r²SCAN+rVV10 predicts that a Pca2_1 HfO<sub>2</sub> (111) slab in vacuum (2 cation layers) (polar along c, F⁻ addition (positive face) paired with O-to-F exchange (negative face), 1 of each per cell, in-plane area 45 Å²) (remark: not checked against measurements) has a ratio of mid-film to bulk polar displacement along the bulk polar direction of 87 %, an in-plane cation–anion polar displacement magnitude δ<sub>∥</sub> at the film center of 0.190 Å and a polar shift of the cation sublattice against the anion sublattice at the slab center, toward the positive face of 0.170 Å.

r²SCAN+rVV10 predicts that a free-standing (010) film of 6 cation layers cut from polar orthorhombic (Pca21) ZrO2 (polar axis c, 1×2 cell, bare) (remark: not checked against measurements) has a ratio of mid-film to bulk polar displacement along the bulk polar direction of 43 %, an in-plane cation–anion polar displacement magnitude δ<sub>∥</sub> at the film center of 0.124 Å and a size of the out-of-plane polar shift between the cation and anion sublattices in the middle of the film of 0.002 Å.